Calculated properties

Calculations on single Ta atom on suspended h-BN monolayer containing one Stone-Wales (5-7-7-5) defect (transition state for permeation through the layer) with r2SCAN+rVV10 (remark: the atom heals the defect; the saddle is unconfirmed) yield an atom height above the monolayer mid-plane of 1.77 Å, a Bader charge on the Ta atom of 0.79 e, a m_Hirshfeld(Ta) of 0.93 μB, a total magnetization of 1 μB, a shortest Ta–N distance d_min of 2.15 Å and a shortest Ta–B distance d_min of 2.23 Å.
With RPBE//rev-vdW-DF2, we obtain for the (111) face of Si₂Zr (Cmcm) (outer planes as cut: Si2/Si/Zr/Zr at depths of 0.0/0.8/0.9/1.7 Å, axes: 3.7 × 14.8 × 3.7 Å) (remark: not checked against measurements) a γ_surf (at mid-range chemical potentials) of 1.39 J m⁻².
Calculations on a Ga dangling bond (backed by three N) near the interface of Si3N4 on GaN(1-100) (0.7 Å into the GaN from interface 1, total charge 0, reaction: Ga• + H2 → Ga-H + H) with HISS (remark: one path at one site in one model; the end was held apart, and is no minimum; not checked against measurements) yield a final-state energy relative to the isolated neutral dangling bond and gas-phase H₂ of 1.58 eV.
With r²SCAN, we obtain for an O atom (bonded to 1 In and 2 Ga; to 1 In and 3 Ga without the defect; 1.55 Å from the defect) at interstitial H (charge -1; as a hydroxyl; nearest metals Ga at 2.4 Å, In at 2.5 Å, Ga at 2.8 Å, Ga at 2.9 Å and In at 3.0 Å) in a-In–Ga–Zn–O with cation ratio In:Ga:Zn = 1:2:1 (remark: not checked against measurements; a learned potential made the glass; it may ionize in a larger cell; metals trap two of the electrons, and in HSE06 such forms are almost never as stable as charge +1; includes a lasting rearrangement of the glass; without the cell's charged background, about 0.2 eV higher per unit of positive charge; with the core hole its sign may differ) an initial-state O 1s binding energy relative to the average for oxygen in the defect-free film of 0.03 eV and an initial-state ΔBE(O 1s) vs. the same atom without the defect of 0.08 eV.
Calculations on interstitial hydrogen in an a-HfO₂ stack contacted on both sides by Ti₃AlC(001) electrodes (0.9 Å from the outermost electrode layer at interface 1, areal density 7.2×10¹³ cm⁻²) with HSE (remark: one site in one model; run without spin; not checked against measurements) yield an E_form (E_F = electrode Fermi level, μ referenced to molecular H₂) of -0.32 eV.
Calculations on one additional Cu atom in an amorphous SiOₓ network with x = 1.5 (charge state q = +1, arithmetic mean over cells) with PBEsol on r2SCAN geometries (remark: not checked against measurements; the glass is a bond-switching model) yield a migration energy barrier to a distance of 10 Å, referenced to the lowest site of 0.83 eV.
With r²SCAN, we obtain for interstitial H in a non-crystalline In-Ga-Zn mixed oxide (In:Ga:Zn = 4:2:3 by moles of metal) (charge +1, H bonded to an O whose neighbours are Zn at 2.04 Å, In at 2.24 Å, In at 2.25 Å, next O at 1.63 Å from the H) (remark: a learned potential made the glass; this method's wavenumbers just missed their lab check) an O-H stretching mode frequency (harmonic) of 3052 cm-1, a d(O–H) of 0.998 Å and a Bader charge on H of 0.62 e.
With HISS, we obtain for interstitial H in a non-crystalline In-Ga-Sn mixed oxide (In:Ga:Sn = 4:1:1 by moles of metal) (model 1 (155 atoms/cell), Fermi level at E_C, reservoir ½H₂) (remark: a learned potential made the glass; not checked against measurements) a defect formation energy at the lowest-energy site, q = +1 of -1.12 eV, an E_form at the most stable site (q = -1, hydride only for q = -1) of 0.83 eV and a formation energy of a hydroxyl with two nearby trapped electrons at the most stable site in charge state -1 of -0.42 eV.